1. nickel silicide (NiSi) in C2/m: r²SCAN+rVV10 density of states within about 0.2 eV of the Fermi level 0.285 states/eV per atom, mean Fermi velocity 6.976 10⁵ m/s
2. Ge2Sc2Se5 in Cm, (010) facet, film thickness 5.5 Å: HISS ionization potential 5.71 eV
3. platinum telluride (PtTe5) in P2/m, (100) facet, film thickness 15.3 Å: HISS work function 5.26 eV
4. Au3Sn2Bi intermetallic in P21/m: MS0 density of states within about 0.4 eV of the Fermi level 0.404 states/eV per atom